At the DFT-r2SCAN level, TaTiC (space group Cm) shows an average nearest-neighbor distance at the 3-coordinate Ti site of 2.146 Å.